DFT results

Within LDA, orthorhombic TiGaSb [No. 43] ((010) in-plane biaxial strain of +1.6%) is found to have an average DOS within approximately ±0.2 eV of the Fermi level of 0.369 states/eV per atom, an energy relative to the unstrained structure of 5.325 meV/atom and an avg. in-plane stress (+ = tension) of 3.002 GPa.

Within PET-OMat-S (machine-learned potential), L10 PtZn [No. 123] (+2% equibiaxial strain in (001), other strain components zero) (remark: without LO-TO splitting) is found to have an ω_max(Γ) of 168 1/cm.